Simulation summary

W2Rh3Zn (P4/mmm) by r2SCAN meta-GGA → crystallographic density Dx 14.45 g/cc, nearest-neighbor distance averaged over all atoms 2.671 Å, a-axis lattice constant 2.781 Å, unit cell dimension c 11.02 Å, avg. NN distance at the Rh site (12 neighbors) 2.721 Å
A15 Ta₃Au (Pm3̄n, No. 223), ε_[001] = +1%, uniaxial by DFT-LDA → mean density of states in a window of roughly ±0.2 eV centred on EF 1.428 states/eV per atom
WCoPt (Imm2, No. 44), ε_[010] = -2%, uniaxial by PET-OMat-S (machine-learned potential) → softest optical mode frequency at q = 0 (negative if unstable) 116.1 cm^-1
Li5AgCu4 (Cmmm), -1.5% uniaxial strain along [100] by MACE-MPA-0 (machine-learned potential) (remark: without LO-TO splitting) → highest phonon wavenumber at q = 0 (without LO–TO splitting) 410 cm^-1
AuCd₂Ga (R3m, No. 160) by PET-OMAD-S (machine-learned potential) → C11 77.53 GPa, C12 74.97 GPa, C13 46.21 GPa, C33 72.58 GPa, C44 1.87 GPa
Cr₃PtN (Pm3̄m, No. 221) by PBEsol+DMFT (remark: not the ground state) → largest lasting magnetic moment of any d shell in the paramagnetic regime 0.914 Bohr magnetons, largest instantaneous d-shell moment m_inst 2.245 Bohr magnetons, m*/m_band 1.953
Zn2LaInSi (I4mm) by PET-OMat-S (machine-learned potential) → bulk elastic modulus 67 GPa
HfAuMg₂ (F4̄3m, No. 216) by SevenNet-l3i5 (machine-learned potential) → mean atomic volume 19.4 Å³/atom